SmPd₅Au₄ [P4/m] by phonons alone in r2SCAN, at 300 K -> r2SCAN electron mean free path at room temperature 24.2 nm
Sr₂ZrO₄ [Pbca] by DFT-r2SCAN -> magnetization M 0.00 μB/atom
Li₂In₃Sn₃ [I-4m2] by DFT-r2SCAN -> Fermi velocity (RMS average) 7.30 10⁵ m/s, ħω_p,a 3.80 eV, intraband plasma frequency for b-axis polarisation 3.80 eV, plasma frequency for light polarized along c 3.39 eV
GdFeNi2Cu2 [Cmmm], (221) surface by DFT-r2SCAN -> surface energy 1.82 J m⁻²